First-principles data

isolated slab with 5 metal-atom layers built from bulk ferroelectric Pca21 ZrO₂ in the (111) orientation, c as the polar axis, biaxial strain of +1.5%, no adsorbates | PBEsol on r2SCAN+rVV10 geometries (remark: not checked against measurements; includes the effect of the field from its faces' net charge) | excess energy per surface area (mean of both faces, relative to the equally strained crystal): 1.313 J/m² | energy relative to the bulk monoclinic (P21/c) phase without strain: 459.6 meV per cation
isolated slab with 8 metal-atom layers built from bulk ferroelectric Pca21 HfO₂ in the (011) orientation, polar along c, peroxide formed by adding 1 O to each face of the 37 Å² cell | r2SCAN+rVV10 (remark: not checked against measurements; includes the effect of the field from its faces' net charge; it may have no barrier to the lower form; only metastable) | excess energy per surface area (mean of both faces, relative to the crystal and free O2 at 0 K): 2.153 J/m² | energy relative to the bulk monoclinic (P21/c) phase and free O2 at 0 K: 668.6 meV per cation | energy above the lowest structure found for this film: 100 meV per cation
isolated slab with 8 metal-atom layers built from bulk ferroelectric Pca21 Hf₀.₅Zr₀.₅O₂ in the (101) orientation, polar c axis, layer-by-layer Hf/Zr ordering, 3 adsorbed H₂O per face per 37 Å² surface unit cell | PBEsol on r2SCAN+rVV10 geometries (remark: not checked against measurements; includes the effect of the field from its faces' net charge; it may have no barrier to the lower form; only metastable) | excess energy per surface area (mean of both faces, relative to the crystal and free H2O at 0 K): 0.001 J/m² | energy relative to the bulk monoclinic (P21/c) phase and free H2O at 0 K: 55.6 meV per cation